Relaxed structures from a DFT study of a Si dangling bond (backed by three Si, a centre of the Pb family) near the interface of SiO2 on Si(001)

They can include metastable forms and reference structures, such as a clean host or a free molecule. Learned potentials proposed many of the starting structures, and made any amorphous part.

A reaction's end (ClH5O86Si166), relaxed in r2SCAN:
258
Lattice="12.1738 0 0 0 12.1738 0 -0.3008 0.1299 29.8115" pbc="T T T"
O 0.972 8.325 0.003
O 5.981 6.069 0.102
Si 9.367 11.246 0.115
O 3.815 1.386 0.213
Si 2.467 8.947 0.409
Si 2.266 0.92 0.543
O 10.426 10.085 0.479
Si 4.492 5.549 0.635
Si 11.734 7.674 0.633
Si 7.122 10.564 0.63
Si 5.294 1.92 0.7
Si 11.915 3.907 0.73
Si 7.468 6.615 0.675
Si 9.567 3.281 0.893
O 9.889 0.3 1.017
Si 2.329 10.98 1.684
Si 3.526 7.337 1.823
Si 6.12 0.078 1.925
Si 1.122 2.434 1.948
Si 7.21 8.588 1.934
Si 10.915 9.429 1.925
Si 8.421 4.963 2.036
Si 12.11 5.866 1.983
Si 4.828 3.736 2.07
Si 9.669 1.393 2.22
Si 4.18 11.56 3.148
Si 5.332 8.009 3.241
Si 0.521 10.417 3.165
Si 2.925 3.142 3.315
Si 1.772 6.64 3.259
Si 9.046 9.094 3.332
Si 7.811 0.69 3.433
Si 11.588 1.784 3.45
Si 6.649 4.284 3.41
Si 10.255 5.556 3.386
Si 1.132 8.55 4.543
Si 3.551 1.222 4.562
Si 6 6.18 4.642
Si 4.759 9.805 4.629
Si 10.883 3.681 4.693
Si 2.371 4.919 4.722
Si 8.448 10.964 4.669
Si -0.042 12.111 4.723
Si 7.211 2.483 4.788
Si 9.659 7.345 4.76
Si 1.785 0.612 6.018
Si 5.337 1.837 6.02
Si 0.527 4.309 6.046
Si 4.208 5.532 6.038
Si 11.529 7.974 6.019
Si 2.936 9.159 5.973
Si 6.601 10.372 6.011
Si 10.267 11.561 6.047
Si 9.071 3.076 6.077
Si 7.807 6.738 6.059
Si 9.677 1.235 7.397
Si 1.148 2.459 7.368
Si 4.781 3.68 7.381
Si 8.434 4.906 7.413
Si -0.067 6.139 7.39
Si 3.574 7.357 7.378
Si 7.212 8.563 7.409
Si 10.884 9.76 7.418
Si 2.363 10.969 7.38
Si 5.991 12.199 7.378
Si 7.829 0.647 8.73
Si 11.5 1.864 8.745
Si 2.961 3.083 8.739
Si 10.276 5.526 8.747
Si 1.759 6.731 8.745
Si 4.177 11.578 8.746
Si 6.604 4.277 8.757
Si 5.396 7.943 8.766
Si 9.048 9.149 8.773
Si 0.535 10.4 8.757
Si -0.067 0.061 10.118
Si 3.567 1.251 10.092
Si 7.237 2.466 10.114
Si 10.903 3.701 10.11
Si 2.376 4.905 10.111
Si 5.994 6.098 10.132
Si 9.641 7.306 10.135
Si 1.127 8.553 10.09
Si 4.791 9.771 10.113
Si 8.443 11.008 10.095
Si 5.396 1.851 11.447
Si 2.951 9.145 11.438
Si 1.754 0.669 11.485
Si 9.064 3.114 11.467
Si 0.574 4.286 11.477
Si 4.174 5.502 11.516
Si 7.821 6.681 11.512
Si 11.484 7.926 11.454
Si 6.616 10.412 11.452
Si 10.265 11.635 11.453
Si 5.999 0.057 12.831
Si 9.683 1.308 12.817
Si 4.815 3.649 12.847
Si -0.031 6.108 12.82
Si 3.532 7.355 12.847
Si 7.199 8.567 12.771
Si 10.839 9.769 12.757
Si 2.341 10.966 12.77
Si 1.197 2.494 12.897
Si 8.452 4.869 12.934
Si 5.377 8.011 14.137
Si 9 9.204 14.109
Si 0.504 10.323 14.081
Si 4.143 11.562 14.141
Si 7.835 0.756 14.159
Si 11.499 1.914 14.206
Si 10.366 5.512 14.209
Si 3.067 3.023 14.291
Si 6.577 4.223 14.291
Si 1.743 6.712 14.259
Si 5.998 6.207 15.45
Si 9.727 7.419 15.438
Si 8.378 11.067 15.423
Si -0.109 12.154 15.391
Si 3.596 1.115 15.638
Si 2.51 4.902 15.609
Si 1.055 8.561 15.573
Si 4.776 9.786 15.558
Si 10.943 3.705 15.66
Si 7.15 2.381 15.761
Si 7.952 6.602 16.652
Si 10.282 11.448 16.714
Si 1.749 0.138 16.785
Si 2.823 9.397 16.837
Si 6.459 10.917 16.77
Si 8.894 3.553 16.892
Si 11.251 8.477 16.896
Si 5.547 1.013 17.009
Si 0.708 4.324 16.962
Si 4.303 5.724 16.97
O 8.323 5.076 17.103
O 10.741 9.975 17.268
O 2.319 10.871 17.32
O 0.407 5.788 17.61
H 10.037 0.176 17.871
O 7.826 7.602 17.934
Cl 5.146 4.184 18.103
O 1.171 0.8 18.157
O 1.107 3.385 18.241
O 3.046 8.514 18.217
O 6.934 10.162 18.165
O 9.218 3.113 18.438
O 11.336 7.848 18.401
Si 4.129 7.387 18.674
Si 7.041 8.687 18.828
Si 11.712 6.351 18.85
O 10.38 5.464 19.001
O 5.53 8.139 18.995
Si 1.571 2.068 19.061
Si 4.609 1.253 19.217
O 3.173 2.047 19.281
Si 9.666 4.15 19.61
O 4.358 11.918 19.808
O 3.715 6.739 20.126
O 5.608 2.045 20.221
O 0.426 6.348 20.18
O 7.851 8.814 20.217
O 0.77 1.957 20.462
O 10.753 3.405 20.508
O 8.401 4.651 20.451
H 2.115 11.017 20.601
O 6.078 5.759 20.809
O 8.012 1.49 21.098
H 2.391 8.006 21.133
O 8.692 11.149 21.141
Si 3.459 11.358 21.062
O 10.586 0.858 21.157
Si 11.526 2.186 21.2
Si 4.692 6.355 21.388
Si 6.55 2.018 21.529
Si 7.259 4.934 21.532
Si 8.107 9.698 21.547
Si 9.102 0.439 21.666
Si 0.526 6.945 21.675
O 4.156 10.053 21.713
O 1.706 8.038 21.807
O 6.693 3.525 22.1
O 11.299 7.65 22.051
O 3.38 0.341 22.195
O 5.033 7.679 22.238
O 3.985 5.217 22.289
O 6.692 9.809 22.309
O 9.177 9.04 22.545
O 0.754 5.67 22.645
Si 5.213 9.24 22.61
O 5.888 1.075 22.68
O 11.774 2.643 22.732
O 7.769 5.831 22.783
Si 4.349 1.126 23.216
O 3.896 2.67 23.17
O 9.968 4.567 23.204
Si 10.381 8.234 23.231
O 9.016 0.523 23.282
Si 3.869 4.222 23.563
Si 10.996 3.506 23.86
Si 8.954 5.642 23.867
O 9.736 7.031 24.113
Si 1.069 5.3 24.177
O 11.287 9.141 24.228
O 4.982 9.427 24.211
O 2.45 4.493 24.274
O 11.291 0.23 24.466
Si 9.842 0.929 24.6
O 4.244 0.44 24.687
O -0.095 4.318 24.746
O 5.04 4.517 24.652
O 10.09 2.517 24.758
O 1.145 6.66 25.029
O 1.694 11.987 24.963
O 4.792 7.049 25.143
O 8.394 5.097 25.272
Si 5.433 8.497 25.464
O 7.06 8.478 25.611
Si 0.217 12.151 25.609
Si 4.939 5.606 25.847
Si 11.18 9.37 25.838
Si 3.083 12.269 25.761
O 9.059 0.442 25.904
O 9.586 9.417 26.099
O -0.245 10.743 26.304
Si 1.122 7.369 26.479
O 2.264 8.516 26.505
O 0.31 1.311 26.567
O 11.866 8.127 26.638
Si 8.071 9.255 26.621
O 2.907 1.388 26.731
Si 7.745 5.062 26.744
O 6.274 5.726 26.74
O 3.308 10.999 26.731
O 3.671 5.224 26.754
O 7.452 10.742 26.815
O 4.822 8.969 26.893
O 7.458 3.539 27.185
Si 8.272 12.086 27.187
Si 3.324 9.474 27.259
Si 1.554 1.92 27.458
O 1.744 3.54 27.62
O 1.387 6.2 27.59
O 7.261 1.022 27.765
Si 2.477 4.995 27.808
O 8.723 5.867 27.761
O 8.169 8.466 28.027
Si 7.283 2.506 28.405
O 9.322 11.721 28.361
Si 8.739 7.145 28.793
O 3.02 9.382 28.848
O 1.27 1.2 28.885
H -0.16 4.278 29.133
O 5.89 2.61 29.243
H 6.036 10.479 29.198
O 8.56 2.785 29.35
O 3.167 5.15 29.269
O 10.271 7.415 29.321

A reaction's end (ClH7O87Si166), relaxed in HSE06:
261
Lattice="12.1738 0 0 0 12.1738 0 -0.3008 0.1299 29.8115" pbc="T T T"
O 0.973 8.33 0.037
O 5.99 6.081 0.131
Si 9.377 11.26 0.145
O 3.825 1.378 0.253
Si 2.465 8.956 0.431
O 10.439 10.11 0.518
Si 2.274 0.921 0.573
Si 4.5 5.559 0.646
Si 5.303 1.917 0.725
Si 7.474 6.625 0.701
Si 11.732 7.683 0.659
Si 7.135 10.572 0.661
Si 11.915 3.913 0.768
Si 9.571 3.295 0.933
O 9.88 0.326 1.032
Si 2.333 10.983 1.712
Si 3.529 7.342 1.837
Si 6.125 0.079 1.953
Si 1.126 2.437 1.974
Si 12.11 5.875 2.008
Si 7.216 8.595 1.959
Si 10.921 9.437 1.953
Si 4.831 3.742 2.08
Si 8.425 4.977 2.066
Si 9.669 1.403 2.247
Si 0.528 10.419 3.189
Si 4.185 11.562 3.167
Si 2.931 3.148 3.328
Si 1.777 6.646 3.274
Si 5.333 8.013 3.255
Si 6.65 4.29 3.426
Si 10.259 5.564 3.409
Si 9.05 9.097 3.354
Si 7.814 0.693 3.458
Si 11.594 1.785 3.468
Si 3.556 1.227 4.571
Si 1.138 8.552 4.557
Si 4.762 9.806 4.644
Si 10.887 3.685 4.704
Si 2.376 4.923 4.734
Si 6.001 6.185 4.652
Si 8.452 10.966 4.686
Si -0.04 12.113 4.74
Si 7.212 2.49 4.803
Si 9.663 7.35 4.78
Si 1.79 0.617 6.024
Si 5.338 1.84 6.027
Si 4.212 5.535 6.046
Si 11.535 7.979 6.03
Si 2.94 9.161 5.982
Si 6.604 10.373 6.021
Si 9.075 3.082 6.085
Si 0.531 4.312 6.053
Si 7.808 6.741 6.068
Si 10.269 11.563 6.058
Si 9.679 1.239 7.4
Si 1.151 2.462 7.37
Si 4.784 3.682 7.384
Si 8.438 4.91 7.417
Si -0.063 6.141 7.394
Si 3.576 7.359 7.381
Si 7.213 8.565 7.414
Si 10.888 9.763 7.424
Si 2.367 10.973 7.382
Si 5.993 12.202 7.381
Si 7.831 0.649 8.728
Si 11.503 1.867 8.742
Si 2.964 3.084 8.738
Si 10.281 5.529 8.747
Si 1.762 6.731 8.746
Si 4.179 11.582 8.745
Si 6.607 4.277 8.755
Si 5.394 7.947 8.766
Si 9.05 9.15 8.771
Si 0.54 10.406 8.755
Si -0.063 0.065 10.111
Si 3.57 1.253 10.088
Si 7.239 2.465 10.109
Si 10.905 3.702 10.103
Si 2.377 4.903 10.105
Si 5.991 6.099 10.12
Si 9.646 7.311 10.13
Si 1.132 8.558 10.08
Si 4.791 9.775 10.109
Si 8.445 11.009 10.088
Si 5.399 1.852 11.44
Si 11.492 7.936 11.444
Si 2.951 9.15 11.429
Si 6.617 10.416 11.441
Si 10.269 11.637 11.439
Si 1.756 0.671 11.478
Si 9.067 3.112 11.456
Si 0.576 4.28 11.468
Si 4.175 5.498 11.505
Si 7.818 6.682 11.49
Si 7.203 8.566 12.747
Si 10.852 9.781 12.747
Si 6.003 0.058 12.821
Si 9.691 1.304 12.802
Si 4.811 3.646 12.836
Si -0.029 6.111 12.793
Si 3.535 7.353 12.824
Si 2.341 10.97 12.76
Si 1.199 2.491 12.891
Si 8.438 4.871 12.904
Si 7.844 0.756 14.14
Si 5.383 8.004 14.106
Si 9.005 9.21 14.077
Si 0.508 10.345 14.083
Si 4.145 11.566 14.123
Si 11.501 1.905 14.195
Si 10.348 5.525 14.154
Si 1.746 6.706 14.228
Si 3.069 3.015 14.284
Si 6.575 4.22 14.273
Si 5.994 6.204 15.428
Si 9.722 7.421 15.396
Si 8.393 11.065 15.396
Si -0.088 12.171 15.423
Si 1.065 8.555 15.535
Si 4.785 9.779 15.515
Si 3.595 1.103 15.631
Si 10.913 3.727 15.59
Si 2.499 4.901 15.587
Si 7.151 2.377 15.738
Si 7.952 6.61 16.619
Si 6.467 10.907 16.723
Si 10.29 11.43 16.705
Si 1.774 0.132 16.835
Si 11.261 8.459 16.848
Si 2.842 9.373 16.794
Si 8.889 3.564 16.853
Si 0.668 4.286 16.884
Si 4.304 5.697 16.949
Si 5.562 0.99 16.974
O 8.329 5.087 17.065
O 10.75 9.949 17.232
O 2.345 10.838 17.276
O 0.417 5.696 17.662
H 10.024 0.126 17.879
O 7.843 7.611 17.901
O 0.985 3.168 18.002
Cl 5.175 4.15 18.037
O 6.928 10.154 18.122
O 1.281 0.728 18.247
O 3.069 8.478 18.164
O 11.351 7.813 18.348
O 9.207 3.121 18.398
Si 4.15 7.367 18.645
Si 11.688 6.326 18.831
Si 7.049 8.689 18.792
O 10.351 5.465 19.017
O 5.548 8.117 18.96
Si 1.61 2.11 19.07
Si 4.642 1.194 19.192
O 3.227 1.987 19.219
Si 9.655 4.126 19.591
O 4.395 11.878 19.828
O 2.166 4.087 20.044
O 3.736 6.76 20.12
O 5.639 1.995 20.194
H 1.534 4.796 20.213
O 0.388 6.337 20.186
O 7.847 8.832 20.186
O 0.734 1.87 20.422
O 10.749 3.363 20.461
O 8.4 4.611 20.456
H 2.122 11.017 20.599
H 2.809 4.11 20.757
O 6.104 5.788 20.812
O 8.018 1.495 21.145
H 2.368 8.062 21.098
Si 3.463 11.35 21.068
O 10.568 0.832 21.182
Si 11.521 2.147 21.167
O 8.657 11.153 21.166
Si 4.709 6.364 21.375
Si 6.541 2.006 21.523
Si 7.26 4.918 21.527
Si 8.083 9.692 21.533
Si 9.092 0.428 21.701
Si 0.496 7.012 21.655
O 1.632 8.147 21.708
O 4.131 10.043 21.751
O 11.264 7.671 22.045
O 6.647 3.524 22.069
O 3.385 0.341 22.196
O 3.995 5.173 22.222
O 4.995 7.661 22.276
O 6.668 9.773 22.292
O 9.145 9.035 22.537
O 0.807 5.755 22.623
Si 5.194 9.226 22.63
O 5.876 1.087 22.689
O 11.777 2.65 22.688
O 7.765 5.787 22.794
Si 4.34 1.128 23.221
O 3.884 2.675 23.177
O 9.981 4.572 23.199
Si 10.345 8.242 23.232
O 9.021 0.506 23.317
Si 3.888 4.231 23.547
Si 11.018 3.506 23.826
Si 8.956 5.625 23.873
O 9.712 7.029 24.101
O 2.473 4.54 24.236
Si 1.09 5.338 24.15
O 11.256 9.137 24.231
O 4.993 9.419 24.231
O 11.305 0.238 24.489
Si 9.858 0.938 24.618
O 5.055 4.553 24.619
O 4.234 0.454 24.695
O 10.123 2.525 24.739
O -0.064 4.333 24.685
O 1.16 6.677 25.027
O 1.697 11.99 24.984
O 4.788 7.062 25.191
O 8.422 5.086 25.289
Si 5.434 8.509 25.498
Si 0.224 12.147 25.631
O 7.057 8.497 25.652
Si 11.178 9.361 25.843
Si 3.084 12.276 25.777
O 9.088 0.477 25.937
Si 4.948 5.603 25.85
O 9.592 9.402 26.125
O -0.243 10.732 26.303
Si 1.137 7.372 26.481
O 2.269 8.523 26.526
O 0.321 1.294 26.603
O 11.879 8.121 26.632
O 2.911 1.391 26.749
O 3.691 5.174 26.748
O 6.288 5.711 26.727
Si 8.079 9.268 26.653
O 3.307 11.008 26.745
Si 7.764 5.063 26.756
O 7.482 10.764 26.83
O 4.818 8.99 26.918
O 7.476 3.549 27.218
Si 8.299 12.105 27.213
Si 3.32 9.488 27.282
Si 1.563 1.915 27.485
O 1.752 3.536 27.643
O 1.416 6.192 27.573
O 7.29 1.038 27.792
Si 2.498 4.986 27.811
O 8.721 5.89 27.771
O 8.172 8.482 28.058
Si 7.297 2.517 28.438
O 9.336 11.727 28.391
Si 8.741 7.157 28.814
O 1.288 1.204 28.914
O 3.007 9.399 28.867
H -0.166 4.278 29.169
H 6.051 10.488 29.229
O 5.902 2.599 29.269
O 3.19 5.169 29.264
O 10.269 7.425 29.349
O 8.563 2.815 29.387

A reaction's end (ClH7O87Si166), relaxed in HSE06:
261
Lattice="12.1738 0 0 0 12.1738 0 -0.3008 0.1299 29.8115" pbc="T T T"
O 0.969 8.323 0.037
O 5.984 6.08 0.131
Si 9.372 11.26 0.133
O 3.812 1.373 0.253
Si 2.462 8.945 0.428
O 10.432 10.109 0.512
Si 2.262 0.919 0.58
Si 4.493 5.555 0.643
Si 5.293 1.909 0.72
Si 7.467 6.623 0.703
Si 11.727 7.68 0.66
Si 7.13 10.569 0.654
Si 11.908 3.909 0.768
Si 9.562 3.291 0.928
O 9.873 0.324 1.026
Si 2.325 10.977 1.708
Si 3.521 7.336 1.838
Si 6.117 0.074 1.949
Si 10.913 9.437 1.947
Si 1.117 2.435 1.98
Si 12.101 5.871 2.01
Si 7.208 8.595 1.956
Si 4.824 3.737 2.075
Si 8.417 4.972 2.064
Si 9.661 1.399 2.242
Si 0.519 10.417 3.188
Si 4.175 11.559 3.163
Si 2.924 3.148 3.329
Si 1.768 6.643 3.275
Si 5.325 8.012 3.253
Si 6.64 4.285 3.422
Si 10.249 5.559 3.411
Si 9.043 9.095 3.35
Si 7.806 0.689 3.454
Si 11.582 1.782 3.47
Si 3.547 1.225 4.569
Si 5.992 6.182 4.648
Si 1.128 8.551 4.558
Si 4.752 9.806 4.64
Si 10.875 3.68 4.708
Si 2.366 4.922 4.735
Si 8.444 10.963 4.684
Si -0.049 12.11 4.74
Si 7.203 2.485 4.799
Si 9.653 7.348 4.778
Si 1.781 0.618 6.024
Si 5.33 1.839 6.026
Si 4.203 5.537 6.044
Si 11.524 7.977 6.031
Si 2.931 9.162 5.981
Si 6.593 10.373 6.016
Si 9.061 3.074 6.089
Si 0.52 4.313 6.054
Si 7.797 6.739 6.065
Si 10.26 11.559 6.061
Si 9.663 1.23 7.407
Si 1.141 2.464 7.37
Si 4.773 3.683 7.38
Si 8.424 4.906 7.415
Si -0.074 6.142 7.397
Si 3.57 7.361 7.38
Si 7.197 8.564 7.407
Si 10.878 9.759 7.429
Si 2.36 10.975 7.381
Si 5.986 12.2 7.379
Si 7.814 0.639 8.743
Si 11.49 1.87 8.739
Si 2.955 3.088 8.737
Si 10.263 5.531 8.745
Si 1.757 6.734 8.744
Si 4.175 11.582 8.743
Si 6.593 4.278 8.755
Si 5.387 7.945 8.769
Si 9.029 9.151 8.766
Si 0.536 10.403 8.755
Si -0.071 0.067 10.102
Si 3.567 1.256 10.081
Si 7.224 2.468 10.11
Si 10.888 3.705 10.1
Si 2.374 4.91 10.106
Si 5.982 6.098 10.129
Si 9.612 7.313 10.122
Si 1.132 8.557 10.086
Si 4.784 9.776 10.109
Si 8.42 10.992 10.107
Si 5.387 1.856 11.445
Si 11.461 7.946 11.411
Si 2.959 9.145 11.44
Si 10.259 11.643 11.427
Si 1.754 0.67 11.462
Si 9.046 3.128 11.457
Si 0.563 4.293 11.453
Si 4.17 5.501 11.517
Si 7.801 6.679 11.512
Si 6.593 10.387 11.477
Si 10.839 9.785 12.723
Si 5.992 0.06 12.824
Si 9.675 1.315 12.781
Si -0.077 6.129 12.757
Si 7.151 8.527 12.808
Si 2.339 10.974 12.754
Si 1.205 2.499 12.858
Si 4.817 3.651 12.852
Si 8.427 4.874 12.934
Si 3.54 7.352 12.85
Si 7.838 0.765 14.132
Si 11.504 1.918 14.139
Si 8.992 9.224 14.053
Si 0.5 10.335 14.06
Si 4.14 11.562 14.131
Si 10.348 5.537 14.171
Si 1.682 6.749 14.17
Si 5.362 7.906 14.234
Si 3.051 3.049 14.273
Si 6.571 4.212 14.319
Si -0.126 12.178 15.345
Si 9.707 7.459 15.382
Si 8.378 11.073 15.373
Si 2.425 4.971 15.507
Si 1.056 8.567 15.543
Si 4.766 9.773 15.543
Si 3.591 1.131 15.615
Si 10.966 3.708 15.57
Si 5.926 6.073 15.63
Si 7.198 2.374 15.761
Si 7.97 6.614 16.627
Si 1.726 0.164 16.737
Si 6.466 10.906 16.718
Si 10.273 11.461 16.669
Si 11.245 8.495 16.843
Si 2.815 9.422 16.826
Si 8.993 3.574 16.856
Si 0.678 4.337 16.901
Si 5.55 0.986 16.989
O 8.576 5.146 16.993
Si 4.039 5.731 17.069
O 10.744 9.994 17.214
O 2.281 10.895 17.236
O 0.354 5.763 17.608
H 10.021 0.183 17.828
O 7.87 7.596 17.93
O 1.163 0.774 18.141
O 1.078 3.344 18.141
O 6.982 10.171 18.107
H 3.697 3.727 18.247
O 3.793 4.68 18.312
O 11.361 7.884 18.35
O 3.048 8.657 18.27
O 9.388 3.188 18.402
Cl 6.4 3.813 18.38
Si 4.11 7.494 18.669
Si 7.075 8.705 18.784
Si 11.732 6.408 18.851
O 5.561 8.17 18.918
Si 1.559 2.067 18.998
O 3.19 2.087 19.14
O 10.39 5.578 19.125
Si 4.563 1.16 19.209
H 6.098 4.745 19.237
Si 9.742 4.197 19.623
O 4.154 11.854 19.764
O 0.498 6.457 20.145
O 3.777 6.87 20.16
O 7.851 8.852 20.189
O 5.503 1.836 20.334
O 0.811 1.97 20.429
O 10.838 3.45 20.506
O 8.463 4.61 20.497
O 6.125 5.731 20.77
H 2.032 10.951 20.81
O 10.598 0.901 21.121
O 7.99 1.435 21.098
Si 3.412 11.31 21.124
Si 11.57 2.204 21.181
H 2.428 8.062 21.181
O 8.777 11.14 21.154
Si 4.75 6.387 21.375
Si 7.293 4.885 21.542
Si 8.133 9.709 21.528
Si 6.534 1.943 21.56
Si 9.139 0.446 21.661
Si 0.559 7.001 21.659
O 4.184 10.019 21.721
O 1.729 8.093 21.839
O 6.665 3.483 22.034
O 11.322 7.679 22.037
O 3.444 0.312 22.236
O 4.054 5.228 22.254
O 5.169 7.67 22.25
O 6.723 9.863 22.291
O 9.164 8.998 22.525
O 0.777 5.71 22.609
Si 5.27 9.242 22.615
O 11.809 2.631 22.722
O 5.936 1.072 22.794
O 7.757 5.757 22.816
O 3.925 2.671 23.162
O 9.978 4.532 23.217
Si 10.381 8.222 23.214
O 9.072 0.557 23.274
Si 4.378 1.125 23.264
Si 3.907 4.231 23.526
Si 11.04 3.496 23.854
Si 8.969 5.608 23.881
Si 1.103 5.324 24.133
O 9.744 7.003 24.076
O 2.483 4.52 24.208
O 11.26 9.134 24.227
O 5.031 9.415 24.212
O 11.315 0.214 24.49
Si 9.878 0.932 24.612
O 5.061 4.532 24.626
O 4.243 0.466 24.74
O -0.049 4.333 24.705
O 10.16 2.511 24.779
O 1.186 6.668 25.006
O 1.707 11.98 25.001
O 4.791 7.052 25.174
O 8.433 5.09 25.302
Si 5.444 8.495 25.485
Si 0.229 12.13 25.64
O 7.066 8.477 25.65
Si 4.947 5.595 25.842
Si 11.181 9.348 25.839
Si 3.087 12.272 25.807
O 9.075 0.447 25.903
O 9.596 9.386 26.128
O -0.24 10.716 26.309
Si 1.145 7.36 26.461
O 2.272 8.517 26.516
O 0.316 1.282 26.608
O 11.883 8.101 26.614
O 3.689 5.17 26.742
O 6.285 5.712 26.726
Si 8.081 9.255 26.651
O 2.904 1.382 26.781
Si 7.758 5.062 26.762
O 7.481 10.749 26.826
O 3.311 11 26.767
O 4.821 8.979 26.901
O 7.466 3.547 27.216
Si 8.297 12.095 27.196
Si 3.325 9.473 27.28
Si 1.549 1.912 27.497
O 1.743 3.533 27.644
O 1.415 6.186 27.56
O 7.291 1.034 27.771
Si 2.495 4.981 27.803
O 8.714 5.882 27.784
O 8.169 8.477 28.061
Si 7.29 2.507 28.43
O 9.333 11.729 28.379
Si 8.736 7.153 28.82
O 1.263 1.21 28.927
O 3.014 9.371 28.866
H -0.167 4.275 29.171
H 6.042 10.484 29.224
O 5.894 2.581 29.26
O 3.186 5.168 29.258
O 8.553 2.806 29.384
O 10.264 7.42 29.351
